Formula	Symmetry	System	Theory	Remark	Result	measured
In2PAs	P-4m2	+0.75% biaxial strain in the (001) plane	GFN1-xTB (tight binding)	-	frequency of the lowest Γ-point optical mode (negative values denote imaginary frequencies) 35.08 cm^-1	-
ZrRuNiSi2	I-4m2	-	DFT-LDA	-	theoretical E_gap 0.0 eV	-
CdSiCSe	P3m1	-	DFT (PBEsol)	-	formation energy 0.6 eV per atom	-
LaLuAl2O6	I-42m	-	DFT (PBE)	doubtful: it includes the strain energy of another functional's geometry	formation energy -3.2 eV per atom	-
LiBaH3	Pm-3m	-	DFT-LDA	-	bulk elastic modulus 45 GPa	-
Li4SrSe2I2	P4/mmm	-	DFT (PBEsol)	-	theoretical direct band gap 2.005 eV	-
LiSrNb2O6	Cmmm	-	MACE-MPA-0 (machine-learned potential)	-	bulk elastic modulus 154 GPa	-
Ca6As3Br2Cl	P31m	-	revPBE	-	theoretical direct band gap 2.052 eV	-
AlN	-	under biaxial strain of +3% in the (0001) plane	DFT (PBEsol)	-	theoretical direct band gap 3.547 eV	unstrained AlN (2H, P63mc): band gap 6.2 eV (300 K)
ordered Sn0.2Ge0.8	I-4m2	-	SevenNet-l3i5 (machine-learned potential)	-	frequency of the lowest Γ-point optical mode (negative values denote imaginary frequencies) 37.96 cm^-1	-
ordered Ga0.5Al0.5P	P3m1	-	DFT (PBE)	-	atomic volume 21 Å³/atom	-
W3MoS4Se4	Pmm2	at 0.5 GPa	HSE06@PBE	-	theoretical E_gap 1.2 eV	-